DFT results

At the r2SCAN+rVV10 level, monoclinic GaSc3SeTe5 [Pm, monoclinic] shows a mean distance d_avg of the 6 nearest atoms from the Sc site of 2.880 Å.

At the HSE06+D3 level, monoclinic ScAlCl6 [C2, monoclinic] shows a mean distance d_avg of the 6 nearest atoms from the Sc site of 2.487 Å.

At the DFT (r2SCAN) level, monoclinic Sc2TaNbO8 [P2, monoclinic] shows a mean distance d_avg of the 6 nearest atoms from the Sc site of 2.119 Å.